Calculated properties

## non-crystalline SiOCN with 11 atom % H (represented by Si40O40N18C10H14), reaction Si-O + HBr → Si-Br + H-O of one molecule with one Si-O bond, once the molecule has reacted with one 1.63 Å bond between the attacked Si (bonded to 4 O) and the leaving O (bonded to 2 Si, bond angle 144°), selected for its low transition state
r2SCAN+rVV10 results
remark: the glass is a bond-switching model
Bader charge of the attacked Si: 3.14 e
Bader charge of the leaving O: -1.47 e
Bader charge of the molecule's Br: -0.69 e
Bader charge of the transferred H: 0.64 e